- OH-terminated α-cristobalite SiO₂(101) with 4.9 single Si-OH groups per nm², band of the rock of CH3 bonded to Si (the higher in wavenumber of 2 such; 2 modes per cell) at the reacting site after the step O-H* + SiMe2(NMe2)2 → O-SiMe2(NMe2)* + HNMe2, simulation cell of 1.6 nm²: GGA-PBEsol (remark: not checked against measurements; the product may have lower forms) out-of-plane IR intensity per cell 27 km/mol
- gaseous C6F6, name: hexafluorobenzene: binary-encounter-Bethe (BEB) theory on G0W0 levels//ωB97X-D3(BJ) (remark: this method missed its lab check) peak total electron-impact ionisation cross-section 16.3 Å²
- monoclinic hafnium(IV) oxide [P2₁/c, monoclinic], titanium-tin pair (Ti_Hf–Sn_Hf), charge -1, spin 1/2, about C1 symmetry, nucleus: O with 1 Hf at 2.01 Å, 1 Ti at 2.04 Å and 1 Sn at 2.08 Å, 2.04 Å from the atom with the most spin: HSE local p-channel spin population (PAW-sphere projection) -0.003 electrons
- Ti substituting for Si at the coincidence interface of tetragonal WSi2(110) with Ti-terminated TiN(111), one solute per 0.71 nm² of interface, lattice-matched at 4:9 surface cells with a 0.2° twist, mismatch strain of 1.2% and 0.4% taken up by TiN: RPBE (remark: not checked against measurements; an idealized interface, with no sites tried inside the TiN) ΔE_seg for the lowest-energy segregation site, bulk WSi₂ substitutional reference (negative = attractive) -0.67 eV
- cubic molybdenum [Im3̄m, cubic], randomly distributed substitutional In on Mo sites, c = 3.0/100 per lattice site: GGA-PBEsol typical nearest-neighbor distance d(In–In) 5.32 Å, typical separation of In from its nearest Mo neighbour 2.78 Å, typical nearest-neighbor distance d(Mo–Mo) 2.68 Å
- MgO [Fm-3m], Cr on Mg's site, charge 0, spin 2, about D4h symmetry, nucleus: Cr with 6 O at 2.07 to 2.20 Å, part of the defect and with the most spin: PBEsol on HSE06 geometries (remark: transition-metal guests' couplings missed their lab check; the orbital term is left out, and may be large) Fermi contact hyperfine coupling of ⁵³Cr 28.4 MHz, ⁵³Cr dipolar hyperfine coupling A_dip (A∥ = A_iso + 2A_dip) 6.36 MHz
- F⁻-induced Ge–H bond scission in the SiGe model cluster GeH₂(SiH₃)–H in water, 3 extra explicit H2O, [etchant] = 1 M, direct route, no adduct: DLPNO-CCSD(T)/CBS//B3LYP-D4 plus ωB97M-V/SMD solvation (remark: this method missed its lab check; the change with temperature is unreliable; ωB97M-V's barriers for Ge and SiGe are far above those from measured etch rates) decadic logarithm of the Eyring–Polanyi rate per bond in s⁻¹ at 80 °C with etchant at 1 mol dm⁻³ -16.0
- bixbyite lanthanum sesquioxide, nitrogen-on-oxygen substitution: DD-RSH-CAM (remark: this charge state isn't settled) d_min(N–O), q = +5 1.22 Å, off-centre displacement of the N atom at charge +5 2.43 Å, d_min(N–O), q = +4 1.33 Å, off-centre displacement of the N atom at charge +4 2.38 Å, d_min(N–O), q = +2 1.37 Å, off-centre displacement of the N atom at charge +2 1.90 Å